Simulation summary

At the HSE06 on r2SCAN geometries level, an O atom (bonded to 1 In, 2 Ga and 1 Zn; 3.25 Å from the defect) at interstitial H (charge +1; as a hydroxyl; nearest metals In at 2.5 Å, In at 2.6 Å, Ga at 2.6 Å, Zn at 2.7 Å and In at 2.7 Å) in a-InGaZnO (In:Ga:Zn = 2:1:3) (remark: such values missed their lab check; a learned potential made the glass) shows a ¹⁷O C_Q of -2.54 MHz. At the rev-vdW-DF2 level, the band of the In-O stretch of OH bonded to Al and In (mixed with the bend of OH bonded to Al and In; the lower in wavenumber of 2 such; one mode per cell) at the reacting site before the step O-H* + O-AlMe2* → (O)2AlMe* + CH4 (earlier: AlMe3 monomer binds at O-H and loses Me as CH4) on amorphous InGaZnO4 surface model (OH coverage = 6.9 nm⁻²) (1.2 nm² cell) (remark: not checked against measurements; one small patch, and a learned potential made the glass; less sure, as it couples to atoms that were held) shows an infrared intensity I_⊥ (per cell, field perpendicular to the surface plane) of 2.0 km/mol. According to PBE0-D3(BJ)//ωB97X-D3(BJ), the gas-phase ligand-exchange reaction HfF4 + GeH4 → HfHF3 + GeH3F (remark: not checked against measurements) has a ΔH_r(T = 298 K) of 161.8 kJ/mol. According to HISS, F on O's site in amorphous In-Ga-Zn oxide (In:Ga:Zn = 1:1:2) (at an O site originally bonded to Ga at 1.86 Å, Ga at 1.88 Å, Zn at 1.99 Å) (remark: a learned potential made the glass; not checked against measurements; one site in one model) has a Fermi level, counted upwards from the conduction band minimum, at which the ion takes two electrons and parts into a neutral O vacancy and a distant ion (charge +1) of 0.31 eV. At the r2SCAN ΔSCF on r2SCAN+rVV10 geometries level, a surface Ti atom (bonded to 8 Si, and to N of the adsorbate; 0.1 Å above the adsorbate-free surface's top heavy atom) beside reacted ZrCp(NMe2)3 (split into C9H17N2Zr (on Si and Ti) and C2H6N (on Ti)) on clean C54-TiSi2(001) (coverage 0.64 per nm²) (remark: its lab check passed, but had no case like this; the thin slab distorts; the surface is metastable, as it has a lower form; its calibration, in a metal, may not carry over; other products may be lower) shows an E_B(Ti 2p3/2) (E_F = 0, calibrated to one experimental line) of 454.13 eV. According to HSE06, Al on Hf's site next to W on Hf's site in HfZrO4 (space group Pc) (polar orthorhombic phase, Hf and Zr in alternate (001) planes, charge 0, spin 1/2, about C1 symmetry, nucleus: Zr with 7 O at 2.06 to 2.27 Å, 3.39 Å from the atom with the most spin) (remark: not checked against measurements) has a C_Q(⁹¹Zr) of 35.6 MHz and a quadrupole asymmetry parameter of 0.55. According to harmonic transition-state theory on rev-vdW-DF2, the reaction CH3C(CH3)NCCH3* → CH3C(CH2)NCCH3* + H* on Al/Cu-terminated θ-CuAl2(101) (remark: this method missed its lab check on barriers) has a log10 k_f(200 °C) in s⁻¹ of 5.0, a log10 k_f(300 °C) in s⁻¹ of 6.3, a log10 k_f(400 °C) in s⁻¹ of 7.3 and a log₁₀(k_−1/s⁻¹), reverse step, per site with θ = 1 for each reacting adsorbate, T = 300 °C of 6.7. According to LAK on r2SCAN geometries, a Ga atom (bonded to 4 O; 2.40 Å from the defect) at an O vacancy holding two H (charge +2; as one H on metal and a hydroxyl; the missing O was bonded to 1 In, 1 Ga and 1 Zn; nearest metals Zn at 1.9 Å, Ga at 1.9 Å, In at 2.3 Å, Ga at 3.3 Å and In at 3.7 Å) in a-InGaZnO (In:Ga:Zn = 3:2:1) (remark: such values missed their lab check; a learned potential made the glass) has a ⁷¹Ga NMR quadrupolar coupling parameter C_Q of -19.7 MHz. At the LAK with a full core hole on r2SCAN geometries level, an O atom (neighbours Ga at 1.87 Å (which has 4 O), Ga at 1.91 Å (4 O), Ga at 1.93 Å (4 O); 1.81 Å from the defect) at an O vacancy (charge +2; the missing O was bonded to 2 Ga and 2 Zn; nearest metals Ga at 2.2 Å, Ga at 2.4 Å, Zn at 2.5 Å, Zn at 2.7 Å and Ga at 3.0 Å) in amorphous Ga-Zn oxide (Ga:Zn = 5:1) (1 eV broadening, energy scale calibrated to ZnO's measured peak) (remark: such values missed their lab check; a learned potential made the glass; includes a lasting rearrangement of the glass) shows an onset energy of the oxygen K-edge NEXAFS spectrum at the 0.25 Mb level of 533.20 eV, an O K-edge XAS intensity-weighted average energy (IWAE, 528–548 eV) of 538.42 eV, an energy position of peak 1 of 2 in the O K-edge X-ray absorption near-edge structure of 534.3 eV and an energy of the 2nd of 2 maxima in the oxygen K-edge X-ray absorption spectrum of 537.8 eV. According to LAK with a full core hole on r2SCAN geometries, an O atom (of a hydroxyl; neighbours Ga at 1.84 Å (which has 4 O), Ga at 1.89 Å (5 O); H at 1.027 Å; 1.03 Å from the defect) at interstitial H (charge +1; as a hydroxyl; nearest metals Ga at 2.3 Å, Ga at 2.5 Å, In at 2.8 Å, Ga at 2.8 Å and In at 3.3 Å) in amorphous In-Ga-O with In:Ga = 1:5 (1 eV broadening, energy scale calibrated to ZnO's measured peak) (remark: such values missed their lab check; a learned potential made the glass; includes a lasting rearrangement of the glass) has an onset energy of the oxygen K-edge NEXAFS spectrum at the 0.25 Mb level of 533.41 eV, an O K-edge XAS intensity-weighted average energy (IWAE, 528–548 eV) of 539.96 eV, an energy position of peak 1 of 2 in the O K-edge X-ray absorption near-edge structure of 535.8 eV and an energy of the 2nd of 2 maxima in the oxygen K-edge X-ray absorption spectrum of 539.7 eV. According to transition-state theory on rev-vdW-DF2//r2SCAN+rVV10, the reaction O-Mn(EtCp)* + HCOOH → O-Mn(O2CH)* + EtCpH (co-reactant's ligand exchange; following O-H* + Mn(EtCp)2 → O-Mn(EtCp)* + EtCpH; the grafted Mn is bonded to one O and one OH of the surface) on α-cristobalite SiO2(101) with 4.9 single silanols per nm² (1.63 nm² cell) (remark: r2SCAN+rVV10 missed its lab check on barriers; the products lie above the transition state; this method's largest rise lies between other states) has a log10 k (s⁻¹) for barrier crossing from the adsorbed state, 100 °C of 9.6, a log10 k (s⁻¹) for barrier crossing from the adsorbed state, 200 °C of 10.3, a log10 k (s⁻¹) for barrier crossing from the adsorbed state, 300 °C of 10.8 and a log10 k (s⁻¹) for barrier crossing from the adsorbed state, 400 °C of 11.2. At the r2SCAN+rVV10 level, the band of the antisymmetric La-O stretch of O bonded to Hf and three La (one mode per cell) at the reacting site after the step HfCl4 → HfCl3* + Cl* on bare hexagonal La2O3(0001) (1.2 nm² cell) (remark: not checked against measurements; other bonds also changed, which the equation doesn't show; the product may have lower forms; less sure, as it couples to atoms that were held) shows an infrared intensity I_⊥ (per cell, field perpendicular to the surface plane) of 5.4 km/mol. According to PBEsol on rescaled r2SCAN geometries, cleavage fracture on (100) planes in AlP (aluminum phosphide) (space group F-43m) (with a stepped cut in a cell of 5.47 × 5.47 Å) (remark: not checked against measurements; may be of another magnetic state; may depend on the slab's thickness) has a relaxed work of separation W_sep for the lowest-energy structure found with r2SCAN (both surfaces combined) of 2.79 J m-2. According to HSE06, Fe on Zn's site in MgZn7Se8 (space group F-43m) (an ordered alloy, on the 24g site with 4 Se neighbours at a mean 2.46 Å) has a nearest-neighbour distance d_NN of Fe (neighbour: Se), charge +1 of 2.41 Å, a Fe off-site displacement, q = +1 of 0.01 Å, a nearest-neighbour distance d_NN of Fe (neighbour: Se), charge 0 of 2.47 Å and a Fe off-site displacement, q = 0 of 0.01 Å. According to ωB97X-D3(BJ), the gas-phase protolysis SiH3N(CH3)2 + CH3C(O)OH → SiH2(N(CH3)2)(OC(CH3)(O)) + H2 has a singlet TS entropy relative to isolated reactants (T = 298 K, p = 1 bar) of -181.9 J/(mol K) and a zero-point vibrational energy contribution to the enthalpy of activation from separated reactants along the singlet path of -1.2 kJ/mol. At the GGA-PBEsol level, the band of the bend of NH bonded to three Ga (the higher in wavenumber of 2 such; one mode per cell) at the reacting site before the step N-H* + SiMe3(NMe2) → N-SiMe3* + HNMe2 on GaN(10-10) with all Ga on-top sites singly occupied by NH2 and all N on-top sites by H (1.0 nm² cell) (remark: not checked against measurements) shows an infrared intensity I_⊥ (per cell, field perpendicular to the surface plane) of 0.0 km/mol.